Calculated properties

4H-SiC (P63mc), S on C's site next to a vacancy of Si, 4H polytype, charge -2, on the Si site with 4 C at 1.88 to 1.89 Å and the C site with 4 Si at 1.88 to 1.90 Å, atom: C with 3 Si at 1.78 Å, 2.1 Å from the defect
functional: r2SCAN meta-GGA
ground-state partial charge on carbon from Bader analysis: -2.63 e
shift in the QTAIM atomic charge of C from its value in the defect-free crystal: 0.10 e

a-Si<sub>3</sub>N<sub>4</sub> with 4.3 F/nm² and 4.3 NH/nm², C atom (bonded to H, N and C; one of 2 alike) of intact adsorbed pyridine, adsorbate coverage of 0.86 per nm²
functional: r²SCAN on r²SCAN+rVV10 geometries
remark: one small patch, and a learned potential made the glass; the surface is metastable, as it has a lower form
Bader effective charge of carbon in the ground state: 0.48 e

hydroxylated α-Al<sub>2</sub>O<sub>3</sub>(0001) (15.3 bridging OH/nm²), C atom (in C3NiO3; bonded to O and Ni; one of 3 alike) of the adsorbed product of the step Ni(CO)4 → Ni(CO)3* + CO, adsorbate coverage of 0.73 per nm²
functional: r²SCAN on r²SCAN+rVV10 geometries
remark: the product may have lower forms; less sure, as electrons probably drifted into a level that the hole pulls down
final-state Bader charge of C, including the core-hole charge: 0.47 e
adsorbate Bader electron gain in the core-hole state (overstates charge transfer): 0.19

Si(100)-(2×1) with every dimer capped by one OH and one H, the OH groups aligned on one side of the row, C atom (in a molecule with no bond to the surface; bonded to 3 F and C) of intact adsorbed CF3COOH, adsorbate coverage of 0.85 per nm²
functional: r²SCAN on r²SCAN+rVV10 geometries
remark: the surface is metastable, as it has a lower form; at best metastable, as a reacted form is lower; less sure, as electrons probably drifted into a level that the hole pulls down
final-state Bader charge of C, including the core-hole charge: 0.94 e
adsorbate Bader electron gain in the core-hole state (overstates charge transfer): 0.09

adsorbate-free (111) surface of CoSi<sub>2</sub> with Si/Co/Si as its top three atomic layers, C atom (bonded to 3 H and Al) of intact adsorbed AlMeCl2, adsorbate coverage of 0.91 per nm²
functional: r²SCAN on r²SCAN+rVV10 geometries
remark: at best metastable, as a reacted form is lower
Bader effective charge of carbon in the ground state: -0.73 e
final-state Bader charge of C, including the core-hole charge: -1.37 e
adsorbate Bader electron gain in the core-hole state (overstates charge transfer): 0.45

(111) facet of In<sub>2</sub>O<sub>3</sub> in the bixbyite structure, hydroxylated to 3.4 bridging OH per nm², C atom (in C5H7O2; bonded to O and 2 C; one of 2 alike) of reacted acetylacetone (enol) (split into C5H7O2 (on In) and H (on O)), adsorbate coverage of 0.56 per nm²
functional: r²SCAN on r²SCAN+rVV10 geometries
remark: other products may be lower; less sure, as electrons probably drifted into a level that the hole pulls down
final-state Bader charge of C, including the core-hole charge: -0.37 e
adsorbate Bader electron gain in the core-hole state (overstates charge transfer): 0.25

(100)-oriented Si<sub>0.5</sub>Ge<sub>0.5</sub> in the 2×1 dimer reconstruction with one chemisorbed H at every dimer atom, C atom (in C2H2; bonded to H and C, and to Ge of the surface) of reacted C2H2 (inserted into a surface Ge-Si bond), adsorbate coverage of 0.82 per nm²
functional: r²SCAN on r²SCAN+rVV10 geometries
remark: one random arrangement of the alloy; other products may be lower; less sure, as electrons probably drifted into a level that the hole pulls down
final-state Bader charge of C, including the core-hole charge: -1.29 e
adsorbate Bader electron gain in the core-hole state (overstates charge transfer): 0.66

monoclinic HfO<sub>2</sub>(001) after fluorination, with 7.6 F atoms/nm² in bridge sites, C atom (bonded to H, 2 C and Hf; one of 5 alike) of intact adsorbed HfCp(NMe2)3, adsorbate coverage of 0.95 per nm²
functional: r²SCAN on r²SCAN+rVV10 geometries
remark: one of several forms of this termination; the surface is metastable, as it has a lower form
Bader effective charge of carbon in the ground state: -0.19 e
final-state Bader charge of C, including the core-hole charge: -1.30 e
adsorbate Bader electron gain in the core-hole state (overstates charge transfer): 0.15
range of initial-state C 1s core-level shifts among like atoms (max − min): 0.15 eV

α-cristobalite SiO<sub>2</sub>(101) with 4.9 Q³ silanols/nm², C atom (in CHCoO2; bonded to H, 2 O and Co) of the adsorbed product of the step O-Co(C5H5)* + HCOOH → O-Co(O2CH)* + CpH (earlier: CoCp2 binds at O-H and loses Cp as CpH), adsorbate coverage of 0.61 per nm²
functional: r²SCAN on r²SCAN+rVV10 geometries
remark: the product may have lower forms; less sure, as electrons probably drifted into a level that the hole pulls down
final-state Bader charge of C, including the core-hole charge: 0.44 e
local spin magnetic moment on C in the core-hole state: -0.11 μ_B
adsorbate Bader electron gain in the core-hole state (overstates charge transfer): 0.29

BAs (F-43m), C solute atom at an B lattice site, coherent TB on (111),, rotation twin, q = +1
functional: r²SCAN (VASP)
net atomic charge of C from Bader analysis, site nearest the fault plane: -1.0 e
distance from C on the site closest to the fault plane to its nearest As neighbor: 2.053 Å
distance of the C atom from its nominal position when occupying the site nearest the fault plane: 0.00 Å
net atomic charge of C from Bader analysis, far from the fault: -1.0 e
shortest nearest-neighbour distance d(C–As) at a site remote from the fault: 2.054 Å
C off-site displacement (far from the fault plane): 0.00 Å

NiAl(110) (clean surface), C atom (bonded to 2 H, N and C) of intact adsorbed EtNH2, adsorbate coverage of 1.08 per nm²
functional: r²SCAN on r²SCAN+rVV10 geometries
Bader effective charge of carbon in the ground state: 0.31 e

p(2×1)-O/W(110) (0.5 ML, threefold hollow), C atom (in C2H5; bonded to 2 H and C, and to 2 W of the surface) of the adsorbed product of the step ZnEt2 → ZnEt* + Et*, adsorbate coverage of 0.88 per nm²
functional: r²SCAN on r²SCAN+rVV10 geometries
remark: the product may have lower forms
Bader effective charge of carbon in the ground state: -0.43 e
final-state Bader charge of C, including the core-hole charge: -1.19 e
adsorbate Bader electron gain in the core-hole state (overstates charge transfer): 0.60

clean Co(0001) surface, C atom (bonded to H and 2 N; C-N 1.32 to 1.34 Å) of intact adsorbed 1,2,4-triazole, adsorbate coverage of 1.19 per nm²
functional: r²SCAN on r²SCAN+rVV10 geometries
Bader effective charge of carbon in the ground state: 1.07 e
ground-state μ<sub>spin</sub>(C): -0.01 μ_B

hydroxylated h-La<sub>2</sub>O<sub>3</sub>(0001) with 10.0 OH nm⁻², C atom (in C4H12N2Zr; bonded to 3 H and N; one of 4 alike) of the adsorbed product of the step O-H* + O-Zr(NMe2)3* → (O)2Zr(NMe2)2* + HNMe2 (earlier: Zr(NMe2)4 binds at O-H and loses NMe2 as HNMe2), adsorbate coverage of 0.83 per nm²
functional: r²SCAN on r²SCAN+rVV10 geometries
remark: one of several forms of this termination; the surface is metastable, as it has a lower form; the product may have lower forms; a little less sure, as it converged slowly
final-state Bader charge of C, including the core-hole charge: -0.76 e
adsorbate Bader electron gain in the core-hole state (overstates charge transfer): 0.14

TiN(100) (clean surface), C atom (in C3H8N; bonded to 2 H, N and C) of the adsorbed product of the step Zr(NEtMe)4 → Zr(NEtMe)3* + NEtMe*, adsorbate coverage of 0.86 per nm²
functional: r²SCAN on r²SCAN+rVV10 geometries
remark: the product may have lower forms; the hole is probably overscreened in this small cell
final-state Bader charge of C, including the core-hole charge: -0.70 e
adsorbate Bader electron gain in the core-hole state (overstates charge transfer): 0.61

clean C54-TiSi<sub>2</sub>(001), C atom (bonded to 2 Si and 3 Ti of the surface) of reacted CF (split into C (on Si and Ti) and F (on Ti)), adsorbate coverage of 0.64 per nm²
functional: r²SCAN on r²SCAN+rVV10 geometries
remark: the thin slab distorts; the surface is metastable, as it has a lower form; other products may be lower
Bader effective charge of carbon in the ground state: -2.54 e
final-state Bader charge of C, including the core-hole charge: -2.28 e
adsorbate Bader electron gain in the core-hole state (overstates charge transfer): 0.74

AlN(0001) with 3/4 ML of F (1 ML = one per top-layer Al atom), C atom (bonded to H, N and C; C-N 1.35 Å, C-C 1.38 Å) of intact adsorbed pyridine, adsorbate coverage of 1.00 per nm²
functional: r²SCAN on r²SCAN+rVV10 geometries
remark: the slab has an unscreened polarization field; a bond of the surface opens
Bader effective charge of carbon in the ground state: 0.48 e
final-state Bader charge of C, including the core-hole charge: -0.68 e
adsorbate Bader electron gain in the core-hole state (overstates charge transfer): 0.12

hydroxylated m-ZrO<sub>2</sub>(-111) at a bridging OH coverage of 4.5 nm⁻², C atom (bonded to O, and to Zr of the surface) of intact adsorbed CO, adsorbate coverage of 0.75 per nm²
functional: r²SCAN on r²SCAN+rVV10 geometries
Bader effective charge of carbon in the ground state: 1.12 e

clean Pd(111) surface, C atom (in C6H14NSi; bonded to 3 H and C; one of 4 alike) of reacted SiH3(NiPr2) (split into C6H14NSi (on Pd) and 3 × H (on Pd)), adsorbate coverage of 0.95 per nm²
functional: r²SCAN on r²SCAN+rVV10 geometries
remark: other products may be lower
Bader effective charge of carbon in the ground state: 0.02 e
range of initial-state C 1s core-level shifts among like atoms (max − min): 0.14 eV

bare (010) β-Ga<sub>2</sub>O<sub>3</sub>, C atom (bonded to 3 H and C; C-C 1.49 Å) of intact adsorbed acetylacetone (enol), adsorbate coverage of 0.73 per nm²
functional: r²SCAN on r²SCAN+rVV10 geometries
remark: the surface is metastable, as it has a lower form; at best metastable, as a reacted form is lower; a bond of the surface opens
Bader effective charge of carbon in the ground state: -0.07 e
final-state Bader charge of C, including the core-hole charge: -1.15 e
adsorbate Bader electron gain in the core-hole state (overstates charge transfer): 0.20

Cu<sub>2</sub>O(111) (clean surface), C atom (in C3H9Si; bonded to 3 H and Si, and to Cu of the surface) of reacted SiMe3Cl (split into C3H9Si (on Cu and O) and Cl (on Cu)), adsorbate coverage of 0.81 per nm²
functional: r²SCAN on r²SCAN+rVV10 geometries
remark: another termination may be more stable; the surface is metastable, as it has a lower form; includes a rearrangement of the slab; other products may be lower
Bader effective charge of carbon in the ground state: -0.75 e
final-state Bader charge of C, including the core-hole charge: -1.42 e
adsorbate Bader electron gain in the core-hole state (overstates charge transfer): 0.23

an extra C atom in amorphous Ta75Si25, in one cell, at the most stable site, with nearby atoms Ta 2.11, Ta 2.12, Ta 2.19, Ta 2.21, Ta 2.29, Ta 2.31 Å away
functional: r2SCAN meta-GGA
remark: a learned potential made the glass
C net atomic charge (Bader partitioning): -1.85 e
approximate volume change per added C atom: 5.7 Å^3
maximum atomic displacement in the host (occurring for Ta): 0.35 Å

added carbon atom in amorphous Ti<sub>47</sub>N<sub>33</sub>O<sub>20</sub>, in one cell, at the highest saddle of the easiest endless path, with nearby atoms N 1.89, Ti 2.02, N 2.04, Ti 2.08, Ti 2.16, Ti 2.22, Ti 2.58 Å away
functional: r2SCAN meta-GGA
remark: a learned potential made the glass
C net atomic charge (Bader partitioning): -1.07 e
approximate volume change per added C atom: 8.2 Å^3
C-induced change in total cell magnetization: 1.09 μ_B
maximum atomic displacement in the host (occurring for N): 0.85 Å

clean Mo(110) surface, C atom (bonded to O and Cr; one of 3 alike) of intact adsorbed Cr(CO)6, adsorbate coverage of 0.89 per nm²
functional: r²SCAN on r²SCAN+rVV10 geometries
Bader effective charge of carbon in the ground state: 0.96 e
final-state Bader charge of C, including the core-hole charge: 0.32 e
adsorbate Bader electron gain in the core-hole state (overstates charge transfer): 0.93